Computed values

Formula & System & Theory & Remark & Adsorption energy (negative if bound) [eV] \\
\hline
octafluorocyclobutane adsorbed on α-cristobalite SiO2(101) with 2.4 OSiMe3 and 2.4 OH per nm² & coverage 0.61 per nm², intact & HSE06-D3//r2SCAN+rVV10 & not checked against measurements; distant slab atoms move, so it may depend on the cell's size; one of several forms of this termination & -0.14 \\